First-principles data

NH3-induced B–O bond rupture in aqueous solution for the borosilicate glass model B(OH)2-OSi(OH)3, 3 additional explicit water molecules, 1 M etchant, associative pathway, not the lowest path found
functional: ωB97M-V/C-PCM//B3LYP-D4
remark: this method missed its lab check
overall free-energy barrier ΔG‡ (25 °C, largest climb from the reactants or any earlier minimum): 103.1 kJ/mol

bond-breaking attack by two HF on the Si–C bond of the low-k SiOCH model cluster Si(OSiH3)3–CH3 in water, 3 additional explicit water molecules, 1 M preassociated etchant, associative pathway
functional: ωB97M-V/SMD//B3LYP-D4
remark: this method missed its lab check
overall free-energy barrier ΔG‡ (25 °C, largest climb from the reactants or any earlier minimum): 177.0 kJ/mol
per-bond log10 TST rate (rate in s⁻¹) for 1 M preassociated etchant at T = 25 °C: -18.2

cleavage of the Si–C bond in Si(OH)3-C(SiH3)3 (model cluster for SiC or SiCO) by aqueous HF2⁻, 3 additional explicit water molecules, 1 M etchant, associative pathway, not the lowest path found
functional: LC-ωPBE-D3(BJ)/SMD//B3LYP-D4
remark: this method missed its lab check
overall free-energy barrier ΔG‡ (25 °C, largest climb from the reactants or any earlier minimum): 103.0 kJ/mol

Si-Si bond cleavage in SiH(SiH3)F-SiH3 (a cluster model of silicon) by OH⁻ in aqueous solution, with 3 extra explicit water molecules and 1 M etchant, via an associative route
functional: r²SCAN-D4/SMD//B3LYP-D4
remark: this method missed its lab check; rough, as its top isn't a saddle
overall free-energy barrier ΔG‡ (25 °C, largest climb from the reactants or any earlier minimum): 33.9 kJ/mol
log10 k (Eyring, per bond, k in s⁻¹, 25 °C, 1 M etchant): 6.9

aqueous cleavage of the Si-O bond of Si(OH)-O at a corner of the cage Si4O6, whose other corners bear H (a cluster model of SiO2) by OH⁻, 3 additional explicit water molecules, 1 M etchant, associative pathway, not the lowest path found
functional: ωB97M-V/SMD//B3LYP-D4
remark: this method missed its lab check
overall free-energy barrier ΔG‡ (25 °C, largest climb from the reactants or any earlier minimum): 67.8 kJ/mol

the aqueous cleavage of the Ge-Sn bond of Ge(OH)3-SnH3 (a cluster model of GeSn) by F⁻, 3 further explicit waters, etchant at 1 mol/L, associative path
functional: ωB97M-V/SMD//B3LYP-D4
remark: this method missed its lab check
overall free-energy barrier ΔG‡ (25 °C, largest climb from the reactants or any earlier minimum): 108.1 kJ/mol
log10 k (Eyring, per bond, k in s⁻¹, 25 °C, 1 M etchant): -6.1
common logarithm of the per-bond second-order rate constant k2 in L mol⁻¹ s⁻¹ (Eyring theory, 25 °C, infinite dilution): -6.1

HF2⁻ attack on a SiF3-SnH3 cluster representing SiGeSn with Si–Sn bond rupture in aqueous medium, 3 additional explicit water molecules, 1 M etchant, associative pathway, not the lowest path found
functional: LC-ωPBE-D3(BJ)/SMD//B3LYP-D4
remark: this method missed its lab check; rough, as a constrained structure stands in for a saddle
overall free-energy barrier ΔG‡ (25 °C, largest climb from the reactants or any earlier minimum): 37.7 kJ/mol

the aqueous cleavage of the Si-O bond of Si(CH3)3-OSi(OH)3 (a cluster model of a silylated oxide or low-k film) by NH3, 3 further explicit waters, etchant at 1 mol/L, direct path with no adduct
functional: ωB97M-V/SMD//B3LYP-D4
remark: this method missed its lab check
overall free-energy barrier ΔG‡ (25 °C, largest climb from the reactants or any earlier minimum): 108.9 kJ/mol
log10 k (Eyring, per bond, k in s⁻¹, 25 °C, 1 M etchant): -6.3
common logarithm of the per-bond second-order rate constant k2 in L mol⁻¹ s⁻¹ (Eyring theory, 25 °C, infinite dilution): -6.3

H3PO4 attack on Si(OH)3-F with Si–F cleavage in water, with 3 extra explicit water molecules and 1 M etchant, via an associative route
functional: LC-ωPBE-D3(BJ)/SMD//B3LYP-D4
remark: this method missed its lab check
overall free-energy barrier ΔG‡ (25 °C, largest climb from the reactants or any earlier minimum): 67.2 kJ/mol
log10 k (Eyring, per bond, k in s⁻¹, 25 °C, 1 M etchant): 1.0

HF attack on Si(OH)3-Cl with Si–Cl cleavage in water, 3 additional explicit water molecules, 1 M etchant, associative pathway, not the lowest path found
functional: r²SCAN-D4/SMD//B3LYP-D4
remark: this method missed its lab check
overall free-energy barrier ΔG‡ (25 °C, largest climb from the reactants or any earlier minimum): 42.7 kJ/mol

Zr-O bond breaking by HF(aq) plus H3O⁺(aq) in ZrO2 modeled as a ZrF3-OZr(OH)3 cluster, microsolvated by 3 additional H2O, c(preassociated etchant) = 1 mol/L, entering ligand first adds to the metal center
functional: ωB97M-V/SMD//B3LYP-D4
remark: this method missed its lab check; the metal has fewer neighbors than in many solids, so may react far more easily than its film; the metal may hold too few waters; ωB97M-V's barriers on metals are below measured ones; forms with a further bridge, which can be much lower, were left out
overall free-energy barrier ΔG‡ (25 °C, largest climb from the reactants or any earlier minimum): 59.7 kJ/mol
per-bond log10 TST rate (rate in s⁻¹) for 1 M preassociated etchant at T = 25 °C: 2.3

aqueous cleavage of the Si-N bond of Si(SiH3)(NH2)2-NHSiH3 (a cluster model of silicon-rich nitride) by water (helped by H3PO4), with 3 extra explicit water molecules and 1 M etchant, via an associative route
functional: r²SCAN-D4/SMD//B3LYP-D4
remark: this method missed its lab check; probably overstates the barrier, as another protonated group would leave first; ωB97M-V's Si-N barriers are far below those from measured etch rates
Δ‡G at 25 °C (greatest increase from the reactants or any preceding local minimum, counting those off the path): 46.4 kJ/mol
log10 k (Eyring, per bond, k in s⁻¹, 25 °C, 1 M etchant): 4.7

the aqueous cleavage of the Si-Ge bond of Si(GeH3)(OH)2-GeH3 (a cluster model of SiGe) by water, 3 further explicit waters, in pure water, associative path
functional: LC-ωPBE-D3(BJ)/SMD//B3LYP-D4
remark: this method missed its lab check; ωB97M-V's barriers for Ge and SiGe are far above those from measured etch rates
overall free-energy barrier ΔG‡ (25 °C, largest climb from the reactants or any earlier minimum): 92.3 kJ/mol
log10 k (Eyring, per bond, k in s⁻¹, 25 °C, pure water): -3.4

OH⁻ attack on a Hf(OH)2F-OHf(OH)3 cluster representing HfO2 with Hf–O bond rupture in aqueous medium, with 3 extra water molecules treated explicitly, 1 mol L⁻¹ etchant, via hydrolysis
functional: LC-ωPBE-D3(BJ)/SMD//B3LYP-D4
remark: this method missed its lab check; the metal has fewer neighbors than in many solids, so may react far more easily than its film; the metal may hold too few waters; ωB97M-V's barriers on metals are below measured ones; forms with a further bridge, which can be much lower, were left out
overall free-energy barrier ΔG‡ (25 °C, largest climb from the reactants or any earlier minimum): 57.5 kJ/mol
log10 k (Eyring, per bond, k in s⁻¹, 25 °C, 1 M etchant): 2.7

aqueous-phase scission of the silicon–oxygen bond in Si(OSiH3)(OH)2-OSiH3 (a molecular model for SiO2) by NH3, with 3 extra explicit water molecules and 1 M etchant, via an associative route
functional: r²SCAN-D4/SMD//B3LYP-D4
remark: this method missed its lab check
overall free-energy barrier ΔG‡ (25 °C, largest climb from the reactants or any earlier minimum): 107.9 kJ/mol
log10 k (Eyring, per bond, k in s⁻¹, 25 °C, 1 M etchant): -6.1

peracetic acid oxidation of the Ge–Ge bond of the Ge model cluster GeH2(GeH3)–GeH3 in water, +3 explicit H2O, 1 M etchant, 1-step oxidation
functional: ωB97M-V/C-PCM//B3LYP-D4
remark: this method missed its lab check; B3LYP-D4 and ωB97M-V disagree, so the saddle may be misplaced; probably too high, as this functional overestimates saddles with a long O-O bond; ωB97M-V's barriers for Ge and SiGe are far above those from measured etch rates
overall free-energy barrier ΔG‡ (25 °C, largest climb from the reactants or any earlier minimum): 168.7 kJ/mol
log10 k (Eyring, per bond, k in s⁻¹, 25 °C, 1 M etchant): -16.8

the aqueous cleavage of the Ge-Si bond of Ge(SiH3)(OH)2-SiH3 (a cluster model of SiGe) by OH⁻, 3 further explicit waters, etchant at 1 mol/L, associative path
functional: ωB97M-V/C-PCM//B3LYP-D4
remark: this method missed its lab check; ωB97M-V's barriers for Ge and SiGe are far above those from measured etch rates
overall free-energy barrier ΔG‡ (25 °C, largest climb from the reactants or any earlier minimum): 67.3 kJ/mol
log10 k (Eyring, per bond, k in s⁻¹, 25 °C, 1 M etchant): 1.0

the aqueous cleavage of the Si-N bond of Si(NH2)2F-NHSiH3 (a cluster model of silicon nitride) by F⁻, 4 further explicit waters, etchant at 1 mol/L, an alternative to the lowest path found, associative path
functional: r²SCAN-D4/SMD//B3LYP-D4
remark: this method missed its lab check; ωB97M-V's Si-N barriers are far below those from measured etch rates
overall free-energy barrier ΔG‡ (25 °C, largest climb from the reactants or any earlier minimum): 74.6 kJ/mol

Zr–O bond cleavage in Zr(OH)2F-OZr(OH)3 (a cluster model of ZrO2) by H2O2 in aqueous solution with the reagent's O–O bond left intact, +3 explicit H₂O, c(etchant) = 1 mol/L, metal first coordinates the entering group, alternative to the most favorable path found
functional: ωB97M-V/SMD//B3LYP-D4
remark: this method missed its lab check; rough, as a constrained structure stands in for a saddle; the metal has fewer neighbors than in many solids, so may react far more easily than its film; the metal may hold too few waters; ωB97M-V's barriers on metals are below measured ones; forms with a further bridge, which can be much lower, were left out
overall free-energy barrier ΔG‡ (25 °C, largest climb from the reactants or any earlier minimum): 102.3 kJ/mol

silicon–chlorine bond scission in Si(OH)3-Cl on reaction with HF2⁻ under aqueous conditions, 3 added explicit waters, c(etchant) = 1 mol/L, direct no-adduct path instead of the lowest path located
functional: DLPNO-CCSD(T)/CBS//B3LYP-D4 plus ωB97M-V/SMD solvation
remark: this method missed its lab check
overall free-energy barrier ΔG‡ (25 °C, largest climb from the reactants or any earlier minimum): 37.7 kJ/mol

the aqueous cleavage of the Si-N bond of Si(OH)3-NHCH3 (a cluster model of SiCN) by water, 3 further explicit waters, in pure water, associative path
functional: LC-ωPBE-D3(BJ)/SMD//B3LYP-D4
remark: this method missed its lab check; ωB97M-V's Si-N barriers are far below those from measured etch rates
overall free-energy barrier ΔG‡ (25 °C, largest climb from the reactants or any earlier minimum): 49.1 kJ/mol
log10 k (Eyring, per bond, k in s⁻¹, 25 °C, pure water): 4.2

Ge-H scission by OH⁻ (aq., GeH(SiH3)2-H cluster for SiGe), extra explicit H2O: 3, etchant: 1 mol/L, pathway: direct, no adduct
functional: DLPNO-CCSD(T)/CBS//B3LYP-D4 plus ωB97M-V/SMD solvation
remark: this method missed its lab check; ωB97M-V's barriers for Ge and SiGe are far above those from measured etch rates
overall free-energy barrier ΔG‡ (25 °C, largest climb from the reactants or any earlier minimum): 139.5 kJ/mol
log10 k (Eyring, per bond, k in s⁻¹, 25 °C, 1 M etchant): -11.6

aqueous cleavage of the Si-C bond of Si(OH)3-CH2OH (a cluster model of a low-k film, as made or after a plasma) by water, alt. to lowest path found, associative mechanism, pure H₂O, 3 additional explicit H₂O
functional: PBE0-D3(BJ)/SMD//B3LYP-D4
remark: this method missed its lab check
overall free-energy barrier ΔG‡ (25 °C, largest climb from the reactants or any earlier minimum): 170.3 kJ/mol

wet-etch step in which aqueous H3O⁺ hydrolyzes the Si-C bond of a Si(CH2SiH3)2(OH)-CH2SiH3 cluster representing SiC or SiCO, with 3 extra water molecules treated explicitly, 1 mol L⁻¹ etchant, via a dissociative pathway
functional: ωB97M-V/SMD//B3LYP-D4
remark: this method missed its lab check; probably too high, as the hydronium must stay beside the bond
overall free-energy barrier ΔG‡ (25 °C, largest climb from the reactants or any earlier minimum): 156.3 kJ/mol
log10 k (Eyring, per bond, k in s⁻¹, 25 °C, 1 M etchant): -14.6
common logarithm of the per-bond second-order rate constant k2 in L mol⁻¹ s⁻¹ (Eyring theory, 25 °C, infinite dilution): -14.6

aqueous cleavage of the Ge-S bond of Ge(OH)3-SGeH3 (a cluster model of sulfur-passivated germanium) by HF2⁻, with 3 extra explicit water molecules and 1 M etchant, via an associative route
functional: r²SCAN-D4/SMD//B3LYP-D4
remark: this method missed its lab check
overall free-energy barrier ΔG‡ (25 °C, largest climb from the reactants or any earlier minimum): 54.3 kJ/mol
log10 k (Eyring, per bond, k in s⁻¹, 25 °C, 1 M etchant): 3.3

the aqueous cleavage of the Si-O bond of Si(OSiH3)2(NH2)-OSiH3 (a cluster model of silicon oxynitride) by HF2⁻, 3 further explicit waters, etchant at 1 mol/L, associative path
functional: r²SCAN-D4/SMD//B3LYP-D4
remark: this method missed its lab check; probably overstates the barrier, as another protonated group would leave first
overall free-energy barrier ΔG‡ (25 °C, largest climb from the reactants or any earlier minimum): 66.4 kJ/mol
log10 k (Eyring, per bond, k in s⁻¹, 25 °C, 1 M etchant): 1.2

the aqueous cleavage of the Si-C bond of SiF3-CH3 (a cluster model of a low-k organosilicate) by F⁻, 2 further explicit waters, etchant at 1 mol/L, associative path
functional: DLPNO-CCSD(T)/CBS//B3LYP-D4 plus ωB97M-V/SMD solvation
remark: this method missed its lab check
overall free-energy barrier ΔG‡ (25 °C, largest climb from the reactants or any earlier minimum): 138.7 kJ/mol
log10 k (Eyring, per bond, k in s⁻¹, 25 °C, 1 M etchant): -11.5

Sn–O bond-breaking reaction of HBr with the Sn(CH3)(OH)2-OSn(OH)2CH3 cluster (Sn-oxo photoresist model) in water, microsolvated by 3 additional H2O, c(preassociated etchant) = 1 mol/L, entering ligand first adds to the metal center
functional: ωB97M-V/C-PCM//B3LYP-D4
remark: this method missed its lab check; rough, as its top isn't a saddle; the metal has fewer neighbors than in many solids, so may react far more easily than its film; the metal may hold too few waters; ωB97M-V's barriers on metals are below measured ones; forms with a further bridge, which can be much lower, were left out
overall free-energy barrier ΔG‡ (25 °C, largest climb from the reactants or any earlier minimum): 54.4 kJ/mol
per-bond log10 TST rate (rate in s⁻¹) for 1 M preassociated etchant at T = 25 °C: 3.3

the aqueous cleavage of the Si-O bond of Si(CH3)2(CH2OC(O)(C(CH3)(=CH2)))-OCH3 by OH⁻, 3 further explicit waters, etchant at 1 mol/L, associative path
functional: ωB97M-V/C-PCM//B3LYP-D4
remark: this method missed its lab check
overall free-energy barrier ΔG‡ (25 °C, largest climb from the reactants or any earlier minimum): 54.5 kJ/mol
log10 k (Eyring, per bond, k in s⁻¹, 25 °C, 1 M etchant): 3.2

the aqueous cleavage of the Si-Br bond of Si(SiH3)3-Br (a cluster model of silicon after a halogen's etch) by water (helped by F⁻), 3 further explicit waters, etchant at 1 mol/L, associative path
functional: ωB97M-V/SMD//B3LYP-D4
remark: this method missed its lab check; rough, as its top isn't a saddle
overall free-energy barrier ΔG‡ (25 °C, largest climb from the reactants or any earlier minimum): 27.5 kJ/mol
log10 k (Eyring, per bond, k in s⁻¹, 25 °C, 1 M etchant): 8.0

the aqueous cleavage of the Si-N bond of Si(NHSiH3)2(OH)-NHSiH3 (a cluster model of silicon nitride) by HCl, 3 further explicit waters, etchant at 1 mol/L, its parts already together, an alternative to the lowest path found, direct path with no adduct
functional: PBE0-D3(BJ)/SMD//B3LYP-D4
remark: this method missed its lab check; ωB97M-V's Si-N barriers are far below those from measured etch rates
overall free-energy barrier ΔG‡ (25 °C, largest climb from the reactants or any earlier minimum): 54.6 kJ/mol

aqueous oxidation of the Ge-H bond of GeH(GeH3)2-H (a cluster model of germanium) by H2O2 with F⁻, one-step oxidation mechanism, with 3 additional explicit waters, etchant as a preformed complex at 1 M
functional: ωB97M-V/C-PCM//B3LYP-D4
remark: this method missed its lab check; B3LYP-D4 and ωB97M-V disagree, so the saddle may be misplaced; probably too high, as this functional overestimates saddles with a long O-O bond; ωB97M-V's barriers for Ge and SiGe are far above those from measured etch rates
overall free-energy barrier ΔG‡ (25 °C, largest climb from the reactants or any earlier minimum): 170.2 kJ/mol
per-bond log10 TST rate (rate in s⁻¹) for 1 M preassociated etchant at T = 25 °C: -17.0